crystal; symmetry; method; bulk modulus B [GPa]
Mn-Co-Ni compound MnCo2Ni; I-4m2; SevenNet-l3i5 (machine-learned potential); 189